DFT results

SnZn₂Cu₆ (C2/m) by DFT-r2SCAN -> N(E_F) with SOC 0.25 per eV per atom
SnTe (P6₃/mmc) by r²SCAN+rVV10 -> N(E_F) with SOC 0.15 per eV per atom
CaMgAuGa (C2/m) by DFT-r2SCAN -> N(E_F) with SOC 0.39 per eV per atom
PtMgSbO₆ (P3̄1c) by DFT-r2SCAN -> N(E_F) with SOC 0.49 per eV per atom
GaAuPt₃Ba (P6̄m2) by DFT-r2SCAN -> N(E_F) with SOC 0.34 per eV per atom
Sn₂InSb (I4̄2d) by r²SCAN+rVV10 -> N(E_F) with SOC 0.02 per eV per atom
CuAcO₃ (Pm3̄m) by DFT-r2SCAN -> N(E_F) with SOC 0.07 per eV per atom
Pt₂Mg₃Ca₂ (C2/m) by DFT-r2SCAN -> N(E_F) with SOC 0.49 per eV per atom, cohesive energy E_c including the spin-orbit interaction 3.51 eV atom⁻¹